{"compound": "monoclinic AlGa2InP4", "space_group": "Pm", "system": "+1.5% biaxial strain in the (010) plane", "method": "DFT (PBE)", "energy relative to the unstrained cell [meV/atom]": 4.585, "mean in-plane stress, positive in tension [GPa]": 2.265}
{"compound": "cubic Ir4InLiO8", "space_group": "F-43m", "system": "+2% biaxial strain in the (001) plane, other dimensions held", "method": "DFT (PBE)", "remark": "doubtful", "energy relative to the unstrained cell [meV/atom]": 7.638}
{"compound": "monoclinic InYN2", "space_group": "P21/m", "system": "-1.5% biaxial strain in the (010) plane", "method": "DFT (PBEsol)", "energy relative to the unstrained cell [meV/atom]": 7.002, "mean in-plane stress, positive in tension [GPa]": -5.594}
{"compound": "orthorhombic FeW", "space_group": "Cmmm", "system": "-1.2% biaxial strain in the (001) plane", "method": "MACE-MPA-0 (machine-learned potential)", "energy relative to the unstrained cell [meV/atom]": 5.715, "mean in-plane stress, positive in tension [GPa]": -5.739}
{"compound": "Sn2Hf2TeS3Se4", "system": "2D form, +1% biaxial strain in its plane", "method": "PET-OMat-S (machine-learned potential)", "energy relative to the unstrained cell [meV/atom]": 1.443, "mean in-plane stress, positive in tension [N/m]": 0.518}
{"compound": "GeSi6", "space_group": "R3m", "system": "+1.5% shear strain between [11-20] and [1-100]", "method": "DFT (PBE)", "energy relative to the unstrained cell [meV/atom]": 0.944, "shear stress [GPa]": 0.965}
{"compound": "trigonal HgCdTe2", "space_group": "P3m1", "system": "+2% biaxial strain in the (0001) plane", "method": "Stillinger-Weber (force field)", "energy relative to the unstrained cell [meV/atom]": 6.173, "mean in-plane stress, positive in tension [GPa]": 1.431}
{"compound": "Al3P2As", "space_group": "P3m1", "system": "-1% uniaxial strain along [0001]", "method": "DFT (PBEsol)", "energy relative to the unstrained cell [meV/atom]": 0.948, "uniaxial stress, positive in tension [GPa]": -1.389}
{"compound": "rhombohedral Ga2TeSe", "space_group": "R-3m", "system": "-1% biaxial strain in the (11-20) plane", "method": "DFT (PBEsol)", "energy relative to the unstrained cell [meV/atom]": 1.559, "mean in-plane stress, positive in tension [GPa]": -1.057}
{"compound": "orthorhombic Cu6TaTi", "space_group": "Pmm2", "system": "+1.2% shear strain between [100] and [001]", "method": "EAM (force field)", "remark": "doubtful: it relaxed to a cell whose proportions differ from the given one's by over 8%", "energy relative to the unstrained cell [meV/atom]": 0.169, "shear stress [GPa]": 0.349}
{"compound": "trigonal Mo3WS6Se2", "space_group": "P3m1", "system": "+2% biaxial strain in the (0001) plane", "method": "PET-OMAD-S+D3(BJ) (machine-learned potential)", "energy relative to the unstrained cell [meV/atom]": 11.72, "mean in-plane stress, positive in tension [GPa]": 5.398}
{"compound": "orthorhombic PtZrSi2", "space_group": "Pmn21", "system": "-3% biaxial strain in the (001) plane", "method": "MACE-MPA-0 (machine-learned potential)", "energy relative to the unstrained cell [meV/atom]": 22.54, "mean in-plane stress, positive in tension [GPa]": -7.393}
{"compound": "TaNbAsP", "space_group": "Imm2", "system": "-1.5% uniaxial strain along [100]", "method": "DFT (PBEsol)", "energy relative to the unstrained cell [meV/atom]": 2.823, "uniaxial stress, positive in tension [GPa]": -3.666}
{"compound": "rhombohedral AlGaIn2Se6", "space_group": "R3", "system": "-0.5% uniaxial strain along [11-20]", "method": "DFT (PBE)", "energy relative to the unstrained cell [meV/atom]": 0.128, "uniaxial stress, positive in tension [GPa]": -0.323}
{"compound": "C14 Al2Hf", "space_group": "P63/mmc", "system": "+3% biaxial strain in the (0001) plane", "method": "DFT (PBEsol)", "energy relative to the unstrained cell [meV/atom]": 24.33, "mean in-plane stress, positive in tension [GPa]": 7.242}
{"compound": "trigonal ZrHf4Se10", "space_group": "P-3m1", "system": "-1.6% biaxial strain in the (0001) plane", "method": "SevenNet-l3i5+D3(BJ) (machine-learned potential)", "energy relative to the unstrained cell [meV/atom]": 4.722, "mean in-plane stress, positive in tension [GPa]": -1.965}
{"compound": "trigonal AlInCu2O4", "space_group": "P-3m1", "system": "-1.6% biaxial strain in the (0001) plane", "method": "DFT (PBEsol)", "energy relative to the unstrained cell [meV/atom]": 4.877, "mean in-plane stress, positive in tension [GPa]": -3.936}
{"compound": "cubic spinel Rh2CuO4", "system": "+0.75% uniaxial strain along [110]", "method": "PET-OMat-S (machine-learned potential)", "energy relative to the unstrained cell [meV/atom]": 0.250, "uniaxial stress, positive in tension [GPa]": 0.928}
{"compound": "orthorhombic Si3Ge2Sn", "space_group": "Imm2", "system": "+1.2% biaxial strain in the (001) plane", "method": "GFN1-xTB (tight binding)", "energy relative to the unstrained cell [meV/atom]": 2.166, "mean in-plane stress, positive in tension [GPa]": 1.165}
{"compound": "cubic PtRb2I6", "space_group": "Fm-3m", "system": "+1.5% biaxial strain in the (001) plane", "method": "PET-MAD-S 1.6+D3(BJ) (machine-learned potential)", "energy relative to the unstrained cell [meV/atom]": 0.998, "mean in-plane stress, positive in tension [GPa]": 0.250}
{"compound": "monoclinic Sn2OF2", "space_group": "C2/m", "system": "+0.5% biaxial strain in the (001) plane", "method": "DFT-LDA", "energy relative to the unstrained cell [meV/atom]": 0.049, "mean in-plane stress, positive in tension [GPa]": 0.253}
{"compound": "monoclinic Al2In2N3As", "space_group": "Cm", "system": "+2.4% uniaxial strain along [010], other dimensions held", "method": "DFT (PBEsol)", "energy relative to the unstrained cell [meV/atom]": 5.229, "uniaxial stress, positive in tension [GPa]": 4.703}
{"compound": "Sb2STe2", "space_group": "P3m1", "system": "-3.6% biaxial strain in the (0001) plane, other dimensions held", "method": "PBE+D3(BJ)", "remark": "doubtful", "energy relative to the unstrained cell [meV/atom]": 27.80}
{"compound": "Ru3Ni", "space_group": "P-6m2", "system": "+1% biaxial strain in the (0001) plane", "method": "PET-OMat-S (machine-learned potential)", "energy relative to the unstrained cell [meV/atom]": 4.139, "mean in-plane stress, positive in tension [GPa]": 4.932}